Computed values

| Crystal | Symmetry | System | Functional | Remark | Specific surface energy [J/m²] |
|---|---|---|---|---|---|
| chalcopyrite AlAgSe2 | - | (211) surface plane | r²SCAN | - | 0.54 |
| CuAu2O4 | I41/a | (101) surface | r2SCAN+U+rVV10 | may be polar | 1.55 |
| intermetallic Pt2GaAl | P21 | (102) surface plane | r2SCAN+rVV10 | - | 1.81 |
| intermetallic ZrNi4In | F-43m | (110) surface plane | r²SCAN | - | 1.93 |
| intermetallic Cs2Ba | P63/mmc | (10-12) surface plane | r2SCAN+rVV10 | perhaps lowered by a distortion | 0.15 |
| RbYS2 | R-3m | (10-17) surface | r2SCAN+rVV10 | - | 0.58 |
| indium aluminum sulfide In5Al7S18 | P1 | (110) surface plane | r²SCAN | - | 0.52 |
| WTa4GeB2 | I4/mcm | (001) surface plane | r²SCAN | - | 2.68 |